Computed values

## fluorinated monoclinic HfO2(-111) surface (18.3 F/nm²), C atom (bonded to 3 H and N; C-N 1.46 Å; one of 2 alike) of intact adsorbed Hf(NEtMe)4, coverage 0.76 per nm²
r2SCAN on r2SCAN+rVV10 geometries results
remark: the surface is metastable, as it has a lower form; a bond of the surface opens
Bader charge of C (ground state): 0.36 e
Bader charge of C (with the core hole, counting its charge): -0.76 e
adsorbate's gain of Bader electrons with the core hole (which overstates the charge transfer): 0.05

## a-GaZnO (Ga:Zn = 1:2), Zn atom (bonded to 4 O; 3.76 Å from the defect) at an O vacancy (charge +2; the missing O was bonded to 1 Ga and 2 Zn; nearest metals Zn at 2.3 Å, Zn at 2.6 Å, Ga at 2.9 Å, Zn at 3.1 Å and Zn at 3.1 Å)
LAK on r2SCAN geometries results
remark: such values missed their lab check; a learned potential made the glass
quadrupole coupling C_Q of ⁶⁷Zn: -24.0 MHz

## La2Si2O7 in the amorphous state, reaction Si-O + H2 → Si-H + H-O of one molecule with one Si-O bond, mean over 3 typical bonds
PBE0-D3(BJ) on r2SCAN+rVV10 geometries results
remark: the same calculation in r2SCAN+rVV10 missed its lab check on reaction energies; a learned potential made the glass; the search is unsure in glasses with a metal; at some sites the attacked bond doesn't fully break
reaction energy (from the free gas and the empty glass, negative if favourable): 1.45 eV

## amorphous Ga-Zn oxide (Ga:Zn = 1:1), O atom (neighbours Ga at 1.85 Å (which has 4 O), Zn at 1.93 Å (4 O), Zn at 2.09 Å (3 O), Zn at 2.13 Å (3 O); 3.22 Å from the defect) at an O vacancy (charge 0; the missing O was bonded to 1 Ga and 3 Zn; nearest metals Zn at 1.5 Å, Zn at 1.6 Å, Zn at 1.9 Å, Ga at 1.9 Å and Zn at 3.7 Å)
r2SCAN ΔSCF results
remark: not checked against measurements; a learned potential made the glass
core-level O 1s binding-energy shift (relative to its element's mean in the defect-free film): -0.45 eV

## rhombohedral lanthanum aluminium oxide (No. 167), Ni_Al, net spin 0 μB at charge +1 and 1 μB at charge 0
r²SCAN results
remark: such barriers missed their lab check, and real ones can be far lower
Marcus capture barrier (electron capture at charge +1): 1.38 eV
classical capture barrier from the configuration-coordinate curves (hole capture at charge 0): 0.01 eV
Marcus capture barrier (hole capture at charge 0): 0.00 eV

## gas-phase dissociative electron attachment e⁻ + LaEt2(OH) → LaEt(OH) + C2H5⁻
PBE0-D3(BJ)//ωB97X-D3(BJ) results
remark: not checked against measurements
thermochemical threshold energy at 0 K: 2.82 eV

## SiCl4 adsorbed on the Br-precovered Si-terminated C54-TiSi2(111) surface (8.8 Br/nm²), 1.36 nm² cell
rev-vdW-DF2 results
remark: this method missed its lab check on clean surfaces; the surface itself rearranges; the layer has a lower arrangement that the search missed; may include a further rebuilding of the surface; the layer is metastable
adsorption energy (negative if bound): -0.40 eV
change in adsorption energy from the clean surface (positive if weaker): -0.02 eV

## otherwise hydrogen-terminated Ge(001) 2x1 surface, reaction C3H7* → H* + C3H6(g) (β-hydride elimination; the group's β H atom goes to the Ge atom that bore the alkyl) at the two atoms of one dimer (Ge-C3H7 and Ge-H), 2.56 nm² cell
transition-state theory on rev-vdW-DF2//r2SCAN+rVV10 results
remark: not checked against measurements
log10 of the rate constant of crossing the barrier in s⁻¹ (300 °C): -10.6
log10 of the rate constant of crossing the barrier in s⁻¹ (400 °C): -7.0
log10 of the rate constant of crossing the barrier in s⁻¹ (500 °C): -4.3

## polar orthorhombic (Pca21) ZrO2 with Ca on 3.12% of the cation sites and W on 3.12% of the cation sites, stress-free, one quasi-random Zr30CaWO64 cell, lowest unconstrained path found for polarization reversal in 32 formula units
r2SCAN+rVV10 results
remark: not checked against measurements
switching barrier: 20.2 meV per formula unit

## gaseous GaCl2(NEtMe), name: dichloro(ethylmethylamido)gallium
binary-encounter-Bethe (BEB) theory on G0W0 levels//ωB97X-D3(BJ) results
remark: not checked against measurements
total electron-impact ionization cross section at 70 eV: 20.2 Å²
total electron-impact ionization cross section at 100 eV: 19.7 Å²
total electron-impact ionization cross section at 200 eV: 15.8 Å²
total electron-impact ionization cross section at 500 eV: 9.48 Å²
total electron-impact ionization cross section at 1000 eV: 5.84 Å²

## titanium carbosilicide (No. 194), Y_Si
RPBE on r2SCAN geometries results
remark: not checked against measurements
solution energy (against bulk Y and bulk Si): 2.14 eV

## a-InGaZnO4 (low density, 4.75 g/cc), O atom (bonded to 3 In and 1 Ga; 3.98 Å from the defect) at an O vacancy (charge +2; the missing O was bonded to 3 In and 1 Ga; nearest metals In at 2.0 Å, In at 2.2 Å, Ga at 2.4 Å, In at 2.8 Å and Zn at 3.6 Å)
r²SCAN results
remark: such values missed their lab check; a learned potential made the glass; includes a lasting rearrangement of the glass
quadrupole coupling C_Q of ¹⁷O: 3.84 MHz
field-gradient asymmetry η: 0.83

## Si0.5Ge0.5(100), with OH on each dimer's Si and H on its Ge, on alternate sides of the row, surface Ge atom (bonded to H and 2 Ge, and to C of the adsorbate; 1.5 Å below the adsorbate-free surface's top heavy atom) beside reacted hexafluorobutadiene (inserted into a surface Ge-Si bond), coverage 0.82 per nm²
PBEsol ΔSCF on r2SCAN+rVV10 geometries results
remark: its lab check passed, but had no case like this; one random arrangement of the alloy; a 3p hole stands in for the 3d one; other products may be lower
core-level Ge 3d5/2 binding energy (from the vacuum level of the adsorbate-free surface, calibrated to one measured line): 33.94 eV
core-level Ge 3d5/2 binding-energy shift (relative to the substrate's own line): 0.57 eV

## amorphous Ga-Zn oxide (Ga:Zn = 1:5), Zn atom (neighbours O at 1.94, 1.95 and 1.97 Å; H at 1.79 Å; nearest metal Zn at 3.04 Å; 1.79 Å from the defect) at an O vacancy holding one H (charge 0; as H on metal; the missing O was bonded to 1 Ga and 3 Zn; nearest metals Zn at 1.6 Å, Ga at 1.9 Å, Zn at 2.3 Å, Zn at 2.3 Å and Ga at 3.2 Å)
LAK on r2SCAN geometries results
remark: a learned potential made the glass; it may ionize in a larger cell; this form is never the stable one in HSE06
net s spin on the atom (in its PAW sphere): 0.007 electrons
net p spin on the atom (in its PAW sphere): 0.014 electrons
net d spin on the atom (in its PAW sphere): 0.008 electrons

## aq. reaction producing SnF3(OOH) + Sn(OH)3(NH2) from H2O2 + Sn(OH)3(NHSnF3), undissociated molecules at 1 mol/L in pure water, no explicit solvent
r2SCAN-D4/SMD//B3LYP-D4 results
remark: checked against only a few measurements
Gibbs energy of reaction at 25 °C: 15.1 kJ/mol

## gas-phase ion-pair formation e⁻ + TeH(NEt2) → TeH⁻ + NEt2⁺ (rearranged) + e⁻
CCSD(T)//ωB97X-D3(BJ) results
remark: not checked against measurements
thermochemical threshold energy at 0 K: 4.79 eV

## reactant-side complex in the gas-phase protolytic ligand exchange ZrCl4 + HN(CH3)2 → Zr(N(CH3)2)Cl3 + HCl, singlet
ωB97X-D3(BJ) results
Zr-Cl distance (bond that the reaction breaks): 2.35 Å
Zr-Cl Mayer bond order (bond that the reaction breaks): 1.03
H-N distance (bond that the reaction breaks): 1.02 Å
H-N Mayer bond order (bond that the reaction breaks): 0.94
Zr-N distance (bond that the reaction forms): 2.43 Å
Zr-N Mayer bond order (bond that the reaction forms): 0.36

## the reaction CH3CH2I* → CH3CHI* + H* on Ru(0001) precovered with 1.9 chd per nm², 1.59 nm² cell, chd: 1,3-cyclohexadiene
harmonic transition-state theory on optB88-vdW//rev-vdW-DF2 results
remark: the same calculation in rev-vdW-DF2 missed its lab check on clean surfaces' barriers; only an estimate, as no saddle converged; further bonds break past the saddle
log10 of the forward rate constant in s⁻¹ (200 °C): -1.9
log10 of the forward rate constant in s⁻¹ (300 °C): 0.7
log10 of the forward rate constant in s⁻¹ (400 °C): 2.6

## (Y,V)-codoped HfO2 in the non-polar Pbcn phase, with Y on 9.38% and V on 9.38% of cation sites, stress-free, one quasi-random Hf26Y3V3O64 cell
r2SCAN+rVV10 results
mean Bader charge of Y: 2.26 e
mean Bader charge of Hf: 2.73 e
mean Bader charge of V: 2.39 e
mean Bader charge of O: -1.33 e

## SiHCl3 adsorbed on Rh(100)
rev-vdW-DF2 results
remark: this method missed its lab check; some starts fell apart, so it may be short-lived
adsorption energy (negative if bound): -0.62 eV
formation energy (against HCl(g), SiH4(g) and H2(g)): -3.04 eV

## α-cristobalite SiO2(101) slab with single (Q3) silanols at a coverage of 4.9 nm⁻², Si atom (in C3H9O4Si; bonded to H and 2 O, and to O of the surface) of the adsorbed product of the step O-SiHMe(OEt)* + O3 → O-SiH(OEt)(OOOMe)* (earlier: SiHMe(OEt)2 binds at O-H and loses OEt as EtOH), coverage 0.61 per nm²
r2SCAN ΔSCF on r2SCAN+rVV10 geometries results
remark: not checked against measurements; the product may have lower forms
core-level Si 2p3/2 binding-energy shift (relative to Si bonded to H, 2 O and C in gaseous SiHMe(OEt)2): 1.08 eV
initial-state part of the Si 2p3/2 shift (relative to Si bonded to H, 2 O and C in gaseous SiHMe(OEt)2): 1.61 eV
final-state (screening) part of the Si 2p3/2 shift (relative to Si bonded to H, 2 O and C in gaseous SiHMe(OEt)2): -0.53 eV

## gaseous RhBr(CO)2, name: bromodicarbonylrhodium
binary-encounter-Bethe (BEB) theory on G0W0 levels//ωB97X-D3(BJ) results
remark: not checked against measurements
electron-impact ionization rate coefficient (Maxwellian electrons, kT = 2 eV): 5.7e-16 m³/s
electron-impact ionization rate coefficient (Maxwellian electrons, kT = 3 eV): 4.2e-15 m³/s
electron-impact ionization rate coefficient (Maxwellian electrons, kT = 5 eV): 2.4e-14 m³/s
electron-impact ionization rate coefficient (Maxwellian electrons, kT = 10 eV): 1.2e-13 m³/s

## 3C-carborundum, (Al_Si–H_i) defect complex, 3C polytype, charge 0, Cs symmetry, local vibrational mode: the 2nd highest of 3, a bend or wag of H across its bond to C
r²SCAN results
harmonic wavenumber: 1477 cm-1
harmonic wavenumber (D in place of the defect's H): 1085 cm-1
harmonic wavenumber (¹³C in place of ¹²C at a C 1.10 Å from the defect's H): 1475 cm-1

## the aqueous cleavage of the Si-N bond of SiF3-N(SiH3)2 (a cluster model of silicon nitride) by F⁻, 2 further explicit waters, etchant at 1 mol/L, associative path
DLPNO-CCSD(T)/CBS//B3LYP-D4 plus ωB97M-V/SMD solvation results
remark: this method missed its lab check; no saddle was found, so a constrained structure stands in for it
Gibbs energy of the first transition state relative to the separated reactants (Si-F forms, 25 °C): 34.7 kJ/mol

## a-InGaZnO (In:Ga:Zn = 2:1:3), O atom (bonded to 2 In and 1 Ga; 3.14 Å from the defect) at interstitial H (charge +1; as a hydroxyl; nearest metals In at 2.5 Å, In at 2.7 Å, In at 2.8 Å, Zn at 2.9 Å and Zn at 3.1 Å)
r²SCAN results
remark: such values missed their lab check; a learned potential made the glass
quadrupole coupling C_Q of ¹⁷O: 5.48 MHz
field-gradient asymmetry η: 0.51

## excess Co atom in non-crystalline WO3, Fermi level at mid-gap
HSE06 on r2SCAN geometries results
remark: not checked against measurements; a learned potential made the glass
most stable charge state: 2 e

## ditantalum carbide (No. 164), vacancy-mediated Zr diffusion, on Ta's site, paired with a vacancy of Ta
PBEsol on r2SCAN geometries results
remark: not checked against measurements
solute-vacancy binding energy (positive if they attract): 0.41 eV

## Zr2Al2O7 in the amorphous state, one triplet O2 molecule, at one cell's lowest site, centred 2.56 Å from the nearest atom of the undisturbed glass, closest contact O to Al 2.24 Å, at rest
r2SCAN+rVV10 results
remark: a learned potential made the glass; the search can miss sites where the gas takes an electron or reacts
harmonic wavenumber of the guest with the glass held still (highest mode): 1500 cm-1
harmonic wavenumber of the guest with the glass held still (2nd highest mode): 290 cm-1
harmonic wavenumber of the guest with the glass held still (3rd highest mode): 260 cm-1
harmonic wavenumber of the guest with the glass held still (4th highest mode): 230 cm-1
harmonic wavenumber of the guest with the glass held still (5th highest mode): 210 cm-1
harmonic wavenumber of the guest with the glass held still (6th highest mode): 120 cm-1

## amorphous In-Zn oxide (In:Zn = 1:3), O atom (bonded to 4 Zn; 2.81 Å from the defect) at interstitial H (charge -1; as H on metal; nearest metals Zn at 1.6 Å, Zn at 1.7 Å, Zn at 2.8 Å, Zn at 3.1 Å and Zn at 3.2 Å)
r²SCAN results
remark: such values missed their lab check; a learned potential made the glass; usually not the lowest form at this charge; includes a lasting rearrangement of the glass
quadrupole coupling C_Q of ¹⁷O: -1.88 MHz
field-gradient asymmetry η: 0.80

## Al on the Ta site at the (11-22) twin boundary in WC-type TaN, one solute atom per 0.84 nm²
r²SCAN results
remark: not checked against measurements; the solute relaxes over 1 Å off that site
segregation energy from a substitutional site in bulk TaN (negative if bound) (most stable site): -1.72 eV

## amorphous In-Zn oxide (In:Zn = 2:1), O atom (bonded to 4 In; 2.99 Å from the defect) at an O vacancy holding two H (charge +2; as one H on metal and a hydroxyl; the missing O was bonded to 3 In and 1 Zn; nearest metals In at 2.1 Å, In at 2.1 Å, In at 2.6 Å, Zn at 2.9 Å and In at 3.2 Å)
r²SCAN results
remark: not checked against measurements; a learned potential made the glass; without the cell's charged background, about 0.2 eV higher per unit of positive charge; with the core hole its sign may differ
initial-state O 1s binding-energy shift (relative to its element's mean in the defect-free film): 0.31 eV
initial-state O 1s binding-energy shift (relative to the same atom without the defect): 0.39 eV

## an α-In2Se3-type monolayer of AlInS2Se (S-Al-Se-In-S from the bottom), the polar form is the one with its fourfold metal below, in a form with sixfold metals and the middle anion off-centre, on its own relaxed lattice
r²SCAN results
remark: not checked against measurements
energy relative to the polar form: 80.10 meV per 5-atom cell